compound & system & theory & remark & shortest interfacial Si–Rh bond, adsorbate Si to surface Rh [Å] & shortest interfacial H–Rh bond, adsorbate H to surface Rh [Å] & maximum Si-H bond length within the adsorbate [Å] & Si-Si bond length of the adsorbed species [Å] \\
\hline
SiH$_{3}$SiH$_{2}$ adsorbed on the Rh(111) surface precovered with 6.0 × 10^14 Cl atoms/cm² & 1.01 nm² cell & rev-vdW-DF2 & a bond is so stretched that an adsorbate may be little more than its pieces; an adsorbed state may be short-lived & 2.27 & 1.60 & 1.89 & 2.88 \\